DFT results

| Crystal | Symmetry | Case | Functional | Remark | Result |
|---|---|---|---|---|---|
| Co atom dissolved interstitially in amorphous ZrSiO$_{4}$ | - | charge state 0, ground-state site in each structural model, averaged over models | PBEsol on r2SCAN geometries | not checked against measurements; a learned potential made the glass; an electronic state is unsure | solution energy relative to bulk Co 2.31 eV; solution energy (atomic Co reference) -3.51 eV |
| cubic RuSi | Pm$\bar{3}$m | Ir incorporated on the Si sublattice | optB86b-vdW on r2SCAN geometries | not checked against measurements | dissolution energy of Ir with elemental bulk Ir and Si as reference states 2.84 eV |
| hexagonal MoC | P$\bar{6}$m2 | Rh incorporated on the C sublattice, Δμ$_{i}$ ≤ 0 and vacancy E$_{f}$ ≥ 0 as the only bounds on the rich limits, no limits from other compounds | optB86b-vdW on r2SCAN geometries | not checked against measurements | dissolution energy of Rh from bulk Rh (Mo-rich) 5.93 eV; dissolution energy of Rh from bulk Rh (C-rich) 6.38 eV |
| tetragonal IrO$_{2}$ | P4$_{2}$/mnm | Pd incorporated on the O sublattice | optB86b-vdW on r2SCAN geometries | not checked against measurements | Pd impurity formation energy, referenced to bulk Pd and O$_{2}$ 6.21 eV |
| Sn atom dissolved interstitially in amorphous Ru$_{80}$P$_{20}$ | - | initially placed in the largest voids and relaxed, averaged over sites | DFT (r2SCAN) | not checked against measurements; a learned potential made the glass | solution energy relative to bulk Sn 0.83 eV; dissolution energy at the saddle point of the lowest-barrier hop, relative to bulk Sn 2.68 eV |
| cubic Ni$_{3}$Si | Pm$\bar{3}$m | La incorporated on the Ni sublattice | DFT (r2SCAN) | not checked against measurements | dissolution energy of La with elemental bulk La and Ni as reference states 4.46 eV |
| hexagonal Pd$_{2}$Si | P$\bar{6}$2m | Na incorporated on the Si sublattice, most stable of the symmetry-inequivalent sites | optB86b-vdW on r2SCAN geometries | not checked against measurements | dissolution energy of Na with elemental bulk Na and Si as reference states 1.95 eV |
| HfC | Fm-3m | F trapped at a vacancy of Hf, F next to 5 Hf and 1 C, host C displaced off the lattice sites, including the vacancy's formation, F taken from F2 gas, removed Hf referred to the pure element | PBEsol on rescaled r2SCAN geometries | not checked against measurements | E$_{sol}$ (no ZPE) 4.07 eV; ΔE$_{sol}$ (with r2SCAN ZPE correction) 4.08 eV |
| hexagonal Ti$_{5}$Si$_{3}$ | P6$_{3}$/mcm | Ge interstitial | RPBE on r2SCAN geometries | not checked against measurements; it pushes an atom of Si off its site | solution energy of Ge relative to bulk Ge -0.08 eV |
| cubic CoSi$_{2}$ | Fm$\bar{3}$m | fluorine trapped by the cobalt vacancy, F coordinated by 2 Si, vacancy formation energy included, F from HF releasing H$_{2}$, removed Co referenced to elemental Co | r2SCAN+rVV10 on rescaled r2SCAN geometries | not checked against measurements | E$_{sol}$ (no ZPE) 2.89 eV; ΔE$_{sol}$ (with r2SCAN ZPE correction) 2.83 eV |
| hexagonal TiB$_{2}$ | P6/mmm | Os incorporated on the Ti sublattice, Δμ$_{i}$ ≤ 0 and vacancy E$_{f}$ ≥ 0 as the only bounds on the rich limits, no limits from other compounds | DFT (r2SCAN) | not checked against measurements; may not be converged with the cell's size | dissolution energy of Os from bulk Os (Ti-rich) 4.65 eV; dissolution energy of Os from bulk Os (B-rich) 1.29 eV |
| Hf atom dissolved interstitially in amorphous Ta$_{50}$Si$_{20}$N$_{30}$ | - | initially placed in the largest voids and relaxed, averaged over sites | PBEsol on r2SCAN geometries | not checked against measurements; a learned potential made the glass; an estimate, as the glass settled further at some sites | solution energy relative to bulk Hf -0.45 eV |
| orthorhombic MoN | Pnma | Re incorporated on the Mo sublattice | PBEsol on r2SCAN geometries | not checked against measurements; the perfect host can distort, which makes this less sure | dissolution energy of Re with elemental bulk Re and Mo as reference states 1.37 eV |
| amorphous SiOₓ (x = 1.75) containing one interstitial Ga atom | - | defect charge +3, E$_{F}$ at mid-gap, mean over cells (lowest-energy site in each) | HSE06 on r2SCAN geometries | not checked against measurements; the glass is a bond-switching model | solution energy (atomic Ga reference) 3.81 eV |
| cubic Mo$_{3}$Si | Pm$\bar{3}$n | Os interstitial | DFT (r2SCAN) | not checked against measurements; a lower, disordered structure isn't counted; it pushes an atom of Si off its site | solution energy of Os relative to bulk Os 7.08 eV |
| ZrSi2 | Cmcm | Pd on Zr's site, rich limits set by the pure elements or spontaneous vacancies, ignoring other compounds | optB86b-vdW on r2SCAN geometries | not checked against measurements | dissolution energy of Pd from bulk Pd (Zr-rich) 2.59 eV; dissolution energy of Pd from bulk Pd (Si-rich) 0.58 eV |